Relaxed structures from a DFT study of these cases:
- a 2-atom Pd cluster on 4H-SiC(0001), with one H on each top Si atom
- a single Pd adatom on 4H-SiC(0001), with one H on each top Si atom
- a 3-atom Pd cluster on 4H-SiC(0001), with one H on each top Si atom

They can include metastable forms and reference structures, such as a clean host or a free molecule. Learned potentials proposed many of the starting structures, and made any amorphous part.

A slab (C48H24Pd3Si48), relaxed in r2SCAN+rVV10 with the first 36 atoms held:
123
Lattice="10.6518 0 0 -5.3259 9.2248 0 0 0 29.3" pbc="T T F"
H 0 0 2
H 5.326 0 2
H 2.663 1.537 2
H 7.989 1.537 2
H 0 3.075 2
H 5.326 3.075 2
H -2.663 4.612 2
H 2.663 4.612 2
H 0 6.15 2
H 5.326 6.15 2
H -2.663 7.687 2
H 2.663 7.687 2
C 0 0 3.098
C 5.326 0 3.098
C 2.663 1.537 3.098
C 7.989 1.537 3.098
C 0 3.075 3.098
C 5.326 3.075 3.098
C -2.663 4.612 3.098
C 2.663 4.612 3.098
C 0 6.15 3.098
C 5.326 6.15 3.098
C -2.663 7.687 3.098
C 2.663 7.687 3.098
Si 3.551 0 3.729
Si 8.876 0 3.729
Si 0.888 1.537 3.729
Si 6.214 1.537 3.729
Si -1.775 3.075 3.729
Si 3.551 3.075 3.729
Si 0.888 4.612 3.729
Si 6.214 4.612 3.729
Si -1.775 6.15 3.729
Si 3.551 6.15 3.729
Si -4.438 7.687 3.729
Si 0.888 7.687 3.729
C 3.552 0.001 5.617
C 0.889 1.539 5.617
C 6.214 1.536 5.62
C 3.552 3.077 5.615
C 8.877 3.072 5.618
C 0.887 4.612 5.62
C 6.214 4.611 5.616
C -1.776 6.148 5.615
C 3.55 6.149 5.616
C -4.438 7.687 5.615
C 0.885 7.686 5.618
C 3.55 9.223 5.615
Si 0 0 6.24
Si 2.665 1.54 6.242
Si 7.99 1.532 6.247
Si -0.001 3.073 6.25
Si 5.325 3.074 6.246
Si 2.664 4.611 6.246
Si 7.989 4.609 6.243
Si -0.004 6.148 6.247
Si 5.325 6.148 6.243
Si -2.662 7.687 6.24
Si 2.661 7.686 6.243
Si 0 9.223 6.25
C 0.001 0 8.12
C 2.667 1.543 8.123
C 7.991 1.528 8.134
C -0.002 3.072 8.139
C 5.325 3.075 8.13
C 2.664 4.611 8.13
C 7.987 4.607 8.125
C -0.009 6.147 8.134
C 5.325 6.147 8.123
C -2.663 7.688 8.12
C 2.66 7.683 8.125
C -0.001 9.221 8.139
Si 1.778 0.004 8.743
Si 7.097 6.15 8.749
Si 4.441 7.683 8.75
Si 4.439 1.538 8.767
Si 9.767 1.528 8.773
Si 1.776 3.076 8.767
Si 7.101 3.066 8.754
Si -0.896 4.608 8.772
Si 4.441 4.616 8.774
Si 1.768 6.144 8.754
Si -0.897 7.685 8.773
Si 1.776 9.215 8.772
C 1.786 0.017 10.622
C 7.103 3.058 10.642
C 1.76 6.143 10.643
C -3.55 6.153 10.628
C 4.441 7.689 10.629
C -0.878 1.522 10.674
C 4.444 1.539 10.664
C 1.775 3.08 10.664
C -0.903 4.606 10.681
C 4.442 4.617 10.669
C -0.905 7.687 10.674
C 1.778 9.208 10.68
Si 7.951 4.612 11.241
Si 2.682 7.654 11.241
Si 2.666 1.542 11.267
Si 7.996 1.529 11.277
Si 0.001 3.068 11.284
Si 5.335 3.085 11.271
Si 2.668 4.624 11.271
Si -0.01 6.151 11.277
Si -2.705 7.697 11.276
Si -5.296 9.193 11.275
Si -0.006 9.221 11.284
Si 5.337 6.168 11.405
H 5.319 0.002 12.776
H 0.044 0.079 12.838
H 2.657 1.527 12.759
H 7.984 1.552 12.77
H 0.006 3.069 12.776
H 5.384 3.062 12.792
H 7.983 4.57 12.811
H 2.623 4.656 12.792
H 0.016 6.152 12.77
H 2.631 7.661 12.81
H -2.614 7.765 12.838
Pd 6.199 7.656 13.201
Pd 6.272 4.962 13.341
Pd 3.827 6.377 13.342
H 4.862 5.346 14.168

A slab (C48H24Pd3Si48), relaxed in r2SCAN+rVV10 with the first 36 atoms held:
123
Lattice="10.6518 0 0 -5.3259 9.2248 0 0 0 29.3" pbc="T T F"
H 0 0 2
H 5.326 0 2
H 2.663 1.537 2
H 7.989 1.537 2
H 0 3.075 2
H 5.326 3.075 2
H -2.663 4.612 2
H 2.663 4.612 2
H 0 6.15 2
H 5.326 6.15 2
H -2.663 7.687 2
H 2.663 7.687 2
C 0 0 3.098
C 5.326 0 3.098
C 2.663 1.537 3.098
C 7.989 1.537 3.098
C 0 3.075 3.098
C 5.326 3.075 3.098
C -2.663 4.612 3.098
C 2.663 4.612 3.098
C 0 6.15 3.098
C 5.326 6.15 3.098
C -2.663 7.687 3.098
C 2.663 7.687 3.098
Si 3.551 0 3.729
Si 8.876 0 3.729
Si 0.888 1.537 3.729
Si 6.214 1.537 3.729
Si -1.775 3.075 3.729
Si 3.551 3.075 3.729
Si 0.888 4.612 3.729
Si 6.214 4.612 3.729
Si -1.775 6.15 3.729
Si 3.551 6.15 3.729
Si -4.438 7.687 3.729
Si 0.888 7.687 3.729
C 3.55 0.001 5.62
C 0.889 1.537 5.62
C 6.214 1.537 5.616
C -1.774 3.074 5.616
C 3.55 3.073 5.62
C 0.887 4.612 5.616
C 6.213 4.611 5.616
C 3.548 6.148 5.616
C -1.775 6.15 5.616
C -4.438 7.685 5.616
C 0.888 7.69 5.616
C 3.553 9.223 5.616
Si 5.325 0.002 6.246
Si 7.99 1.534 6.242
Si 0 3.074 6.246
Si 5.326 3.073 6.246
Si 2.66 4.609 6.246
Si 7.989 4.611 6.241
Si 5.323 6.148 6.242
Si 0 6.151 6.242
Si -2.664 7.686 6.245
Si 2.662 7.686 6.244
Si -5.323 9.222 6.246
Si 2.663 1.536 6.254
C 5.324 0.004 8.132
C 2.662 1.535 8.147
C 7.992 1.532 8.122
C -0.004 3.075 8.131
C 5.328 3.074 8.131
C 2.657 4.606 8.131
C 7.988 4.61 8.12
C 5.32 6.147 8.122
C 0.001 6.152 8.122
C -2.664 7.682 8.13
C 2.662 7.685 8.126
C -5.32 9.22 8.131
Si 4.441 1.542 8.777
Si 9.765 1.531 8.757
Si 1.765 3.072 8.776
Si 7.11 3.073 8.756
Si -0.895 4.618 8.756
Si 4.433 4.61 8.757
Si 1.774 6.147 8.76
Si 7.096 6.138 8.756
Si -0.887 7.688 8.756
Si 4.437 7.684 8.761
Si -3.547 9.214 8.776
Si 1.775 9.222 8.761
C 9.768 1.526 10.646
C 7.123 3.064 10.643
C -0.892 4.634 10.642
C 4.428 4.612 10.646
C 7.082 6.134 10.642
C -0.882 7.694 10.645
C 4.445 1.554 10.684
C 1.755 3.071 10.684
C 1.778 6.149 10.651
C 4.435 7.688 10.651
C -3.539 9.207 10.684
C 1.775 9.219 10.652
Si 5.331 0.002 11.274
Si 2.663 1.536 11.291
Si 7.996 1.531 11.267
Si -0.044 3.082 11.262
Si 5.354 3.108 11.263
Si 2.657 4.614 11.274
Si 5.318 6.146 11.267
Si 0.001 6.158 11.267
Si -2.648 7.644 11.262
Si 2.663 7.686 11.268
Si 5.326 9.217 11.275
Si -2.663 4.612 11.395
H 10.635 0 12.767
H 2.661 1.537 12.784
H 8.018 1.505 12.769
H 0.097 2.954 12.85
H 2.671 4.624 12.767
H 5.286 6.139 12.769
H 0.015 6.19 12.769
H 2.663 7.685 12.759
H -2.614 7.83 12.85
H 0.009 9.207 12.766
H 5.177 3.047 12.851
Pd -1.45 3.634 13.349
Pd 6.534 4.054 13.347
Pd -2.42 6.153 13.35
H -2.661 4.612 14.246

A slab (C48H24Pd3Si48), relaxed in r2SCAN+rVV10 with the first 36 atoms held:
123
Lattice="10.6518 0 0 -5.3259 9.2248 0 0 0 29.3" pbc="T T F"
H 0 0 2
H 5.326 0 2
H 2.663 1.537 2
H 7.989 1.537 2
H 0 3.075 2
H 5.326 3.075 2
H -2.663 4.612 2
H 2.663 4.612 2
H 0 6.15 2
H 5.326 6.15 2
H -2.663 7.687 2
H 2.663 7.687 2
C 0 0 3.098
C 5.326 0 3.098
C 2.663 1.537 3.098
C 7.989 1.537 3.098
C 0 3.075 3.098
C 5.326 3.075 3.098
C -2.663 4.612 3.098
C 2.663 4.612 3.098
C 0 6.15 3.098
C 5.326 6.15 3.098
C -2.663 7.687 3.098
C 2.663 7.687 3.098
Si 3.551 0 3.729
Si 8.876 0 3.729
Si 0.888 1.537 3.729
Si 6.214 1.537 3.729
Si -1.775 3.075 3.729
Si 3.551 3.075 3.729
Si 0.888 4.612 3.729
Si 6.214 4.612 3.729
Si -1.775 6.15 3.729
Si 3.551 6.15 3.729
Si -4.438 7.687 3.729
Si 0.888 7.687 3.729
C 3.551 0.001 5.615
C 0.885 1.538 5.618
C 6.214 1.537 5.615
C 3.55 3.074 5.616
C 8.875 3.075 5.615
C 0.887 4.612 5.619
C 6.214 4.612 5.615
C 3.552 6.147 5.614
C -1.775 6.152 5.618
C -4.437 7.688 5.619
C 0.889 7.685 5.617
C 3.552 9.222 5.617
Si 2.66 1.536 6.243
Si 7.99 1.535 6.241
Si -0.005 3.074 6.247
Si 5.325 3.075 6.242
Si -2.663 4.613 6.242
Si 2.663 4.611 6.245
Si -0.001 6.149 6.25
Si 5.325 6.148 6.245
Si -2.661 7.69 6.247
Si 2.665 7.682 6.243
Si -5.326 9.224 6.25
Si 0 9.222 6.242
C 2.66 1.538 8.124
C 7.989 1.533 8.121
C -0.01 3.074 8.132
C 5.325 3.074 8.123
C -2.664 4.614 8.124
C 2.664 4.61 8.129
C -0.002 6.148 8.139
C 5.325 6.147 8.129
C -2.659 7.694 8.133
C 2.667 7.678 8.125
C -5.326 9.224 8.139
C 0.002 9.221 8.121
Si 7.097 3.071 8.75
Si 1.778 9.216 8.747
Si 1.776 0.004 8.771
Si 4.441 1.537 8.75
Si 9.756 1.534 8.773
Si 1.768 3.075 8.752
Si -0.895 4.612 8.77
Si 4.441 4.604 8.773
Si 1.776 6.143 8.768
Si -3.55 6.155 8.752
Si -0.884 7.691 8.773
Si 4.439 7.681 8.768
C 4.439 1.534 10.629
C 1.759 3.079 10.638
C 7.102 3.072 10.628
C -3.548 6.165 10.637
C 1.785 9.207 10.627
C 1.778 0.014 10.681
C 9.748 1.534 10.675
C -0.903 4.616 10.679
C 4.442 4.605 10.667
C 1.776 6.141 10.666
C -0.878 7.699 10.675
C 4.444 7.682 10.665
Si 2.68 1.57 11.241
Si 7.951 4.614 11.241
Si 5.353 0.031 11.274
Si 10.647 0.001 11.284
Si 7.948 1.53 11.272
Si -0.01 3.072 11.275
Si 2.67 4.595 11.27
Si 5.338 6.137 11.27
Si 0 6.155 11.284
Si -2.656 7.693 11.276
Si 2.666 7.682 11.268
Si 5.337 3.057 11.408
H 8.008 1.471 12.833
H 2.635 1.572 12.812
H 0.02 3.07 12.768
H 2.62 4.554 12.798
H -2.675 4.657 12.812
H 0.004 6.152 12.776
H 5.4 6.16 12.796
H -2.67 7.665 12.769
H 2.654 7.7 12.76
H 0.047 9.167 12.836
H 5.32 9.221 12.776
Pd 6.159 1.615 13.215
Pd 3.789 2.904 13.335
Pd 6.252 4.309 13.34
H 4.831 3.937 14.148

A slab (C48H24Pd3Si48), relaxed in PBEsol with the first 36 atoms held:
123
Lattice="10.6518 0 0 -5.3259 9.2248 0 0 0 29.3" pbc="T T F"
H 0 0 2
H 5.326 0 2
H 2.663 1.537 2
H 7.989 1.537 2
H 0 3.075 2
H 5.326 3.075 2
H -2.663 4.612 2
H 2.663 4.612 2
H 0 6.15 2
H 5.326 6.15 2
H -2.663 7.687 2
H 2.663 7.687 2
C 0 0 3.098
C 5.326 0 3.098
C 2.663 1.537 3.098
C 7.989 1.537 3.098
C 0 3.075 3.098
C 5.326 3.075 3.098
C -2.663 4.612 3.098
C 2.663 4.612 3.098
C 0 6.15 3.098
C 5.326 6.15 3.098
C -2.663 7.687 3.098
C 2.663 7.687 3.098
Si 3.551 0 3.729
Si 8.876 0 3.729
Si 0.888 1.537 3.729
Si 6.214 1.537 3.729
Si -1.775 3.075 3.729
Si 3.551 3.075 3.729
Si 0.888 4.612 3.729
Si 6.214 4.612 3.729
Si -1.775 6.15 3.729
Si 3.551 6.15 3.729
Si -4.438 7.687 3.729
Si 0.888 7.687 3.729
C 3.552 0.002 5.62
C 0.89 1.535 5.62
C 6.215 1.538 5.615
C -1.774 3.073 5.615
C 3.548 3.075 5.62
C 0.886 4.612 5.615
C 6.212 4.612 5.615
C 3.548 6.149 5.619
C -1.775 6.151 5.615
C -4.438 7.686 5.615
C 0.889 7.69 5.619
C 3.553 9.222 5.619
Si 5.328 0.005 6.25
Si 7.99 1.535 6.243
Si 0.002 3.074 6.245
Si 5.325 3.074 6.245
Si -2.663 4.612 6.241
Si 2.657 4.612 6.25
Si 0.002 6.151 6.243
Si 5.324 6.15 6.243
Si -2.663 7.688 6.245
Si -5.322 9.22 6.249
Si 2.663 1.538 6.257
Si 2.663 7.687 6.254
C 5.331 0.01 8.136
C 7.992 1.534 8.125
C 0 3.073 8.128
C 5.325 3.076 8.128
C -2.663 4.612 8.12
C 2.652 4.611 8.136
C 5.322 6.149 8.125
C 0.002 6.154 8.124
C -2.662 7.688 8.128
C 2.663 7.687 8.146
C -5.319 9.215 8.136
C 2.663 1.537 8.152
Si 7.106 0.005 8.779
Si -0.884 1.53 8.751
Si 4.442 1.546 8.783
Si 1.767 3.074 8.783
Si 7.106 3.075 8.752
Si -0.891 4.615 8.752
Si 4.431 4.613 8.751
Si 7.1 6.145 8.752
Si 1.768 6.151 8.779
Si -0.883 7.694 8.751
Si 4.441 7.681 8.779
Si -3.545 9.217 8.783
C -0.877 1.518 10.633
C 7.11 3.072 10.636
C -0.889 4.62 10.636
C 4.417 4.613 10.633
C 7.095 6.144 10.636
C -0.876 7.705 10.633
C 7.112 0.01 10.685
C 4.446 1.559 10.692
C 1.754 3.07 10.692
C 1.761 6.153 10.684
C 4.442 7.673 10.685
C -3.536 9.207 10.692
Si 5.331 0.007 11.284
Si 2.663 1.537 11.301
Si 8.015 1.563 11.274
Si -0.048 3.071 11.269
Si 5.347 3.119 11.269
Si 2.654 4.612 11.285
Si 5.335 6.115 11.274
Si -0.035 6.159 11.274
Si -2.635 7.647 11.269
Si 2.663 7.687 11.297
Si -5.322 9.217 11.285
Si -2.663 4.612 11.375
H 10.635 0.027 12.789
H 2.663 1.537 12.805
H 8.096 1.603 12.834
H 2.695 4.614 12.789
H 5.329 6.025 12.834
H -0.109 6.209 12.833
H 2.663 7.687 12.801
H -0.014 9.196 12.789
H -0.005 2.972 12.863
H 5.24 3.13 12.862
H -2.572 7.733 12.863
Pd -1.728 3.346 13.269
Pd 6.426 4.435 13.27
Pd -2.034 6.054 13.27
H -2.663 4.612 14.162

A slab (C48H24Pd3Si48), relaxed in rev-vdW-DF2 with the first 36 atoms held:
123
Lattice="10.6518 0 0 -5.3259 9.2248 0 0 0 29.3" pbc="T T F"
H 0 0 2
H 5.326 0 2
H 2.663 1.537 2
H 7.989 1.537 2
H 0 3.075 2
H 5.326 3.075 2
H -2.663 4.612 2
H 2.663 4.612 2
H 0 6.15 2
H 5.326 6.15 2
H -2.663 7.687 2
H 2.663 7.687 2
C 0 0 3.098
C 5.326 0 3.098
C 2.663 1.537 3.098
C 7.989 1.537 3.098
C 0 3.075 3.098
C 5.326 3.075 3.098
C -2.663 4.612 3.098
C 2.663 4.612 3.098
C 0 6.15 3.098
C 5.326 6.15 3.098
C -2.663 7.687 3.098
C 2.663 7.687 3.098
Si 3.551 0 3.729
Si 8.876 0 3.729
Si 0.888 1.537 3.729
Si 6.214 1.537 3.729
Si -1.775 3.075 3.729
Si 3.551 3.075 3.729
Si 0.888 4.612 3.729
Si 6.214 4.612 3.729
Si -1.775 6.15 3.729
Si 3.551 6.15 3.729
Si -4.438 7.687 3.729
Si 0.888 7.687 3.729
C 3.55 0.001 5.627
C 0.889 1.538 5.627
C 6.215 1.538 5.623
C -1.774 3.074 5.623
C 3.551 3.073 5.627
C 0.887 4.613 5.623
C 6.213 4.612 5.623
C 3.548 6.148 5.623
C -1.775 6.151 5.623
C -4.438 7.686 5.623
C 0.888 7.69 5.623
C 3.554 9.223 5.623
Si 5.326 0.003 6.26
Si 2.663 1.537 6.268
Si 7.991 1.536 6.256
Si 0 3.076 6.26
Si 5.327 3.074 6.26
Si -2.663 4.612 6.255
Si 2.66 4.61 6.26
Si 5.324 6.149 6.256
Si 0.001 6.152 6.256
Si -2.663 7.687 6.26
Si 2.663 7.687 6.258
Si -5.322 9.223 6.26
C 7.992 1.533 8.143
C -2.663 4.612 8.141
C 5.321 6.149 8.143
C 0.002 6.154 8.143
C 2.663 7.687 8.147
C 5.325 0.007 8.151
C 2.663 1.537 8.168
C -0.002 3.077 8.152
C 5.33 3.076 8.152
C 2.658 4.608 8.151
C -2.663 7.684 8.152
C -5.319 9.222 8.152
Si 7.102 0 8.787
Si -0.885 1.533 8.783
Si 4.443 1.545 8.803
Si 1.768 3.075 8.803
Si 7.112 3.075 8.782
Si -0.893 4.621 8.782
Si 4.434 4.613 8.783
Si 7.097 6.141 8.782
Si 1.775 6.15 8.787
Si -0.885 7.691 8.783
Si 4.438 7.687 8.787
Si -3.546 9.218 8.803
C -0.883 1.527 10.678
C 4.447 1.556 10.718
C 1.756 3.072 10.718
C 7.124 3.067 10.677
C -0.891 4.635 10.677
C 4.428 4.614 10.678
C 7.084 6.135 10.677
C 1.778 6.151 10.685
C -0.881 7.696 10.678
C 4.436 7.689 10.685
C -3.538 9.209 10.718
C 1.775 9.222 10.685
Si 5.332 0.004 11.316
Si 2.663 1.537 11.333
Si 7.998 1.532 11.31
Si -0.044 3.081 11.304
Si 5.354 3.11 11.304
Si 2.657 4.615 11.316
Si 5.317 6.145 11.31
Si 0.001 6.16 11.31
Si -2.646 7.646 11.304
Si 2.663 7.687 11.31
Si 5.327 9.218 11.317
Si -2.663 4.612 11.431
H 10.636 0.001 12.818
H 2.663 1.537 12.835
H 8.019 1.503 12.821
H 2.672 4.626 12.818
H 5.281 6.14 12.822
H 0.015 6.193 12.821
H 2.663 7.687 12.81
H 0.008 9.21 12.817
H 0.108 2.94 12.905
H 5.157 3.049 12.905
H -2.6 7.849 12.905
Pd -1.444 3.621 13.406
Pd 6.52 4.056 13.405
Pd -2.411 6.166 13.406
H -2.661 4.614 14.302
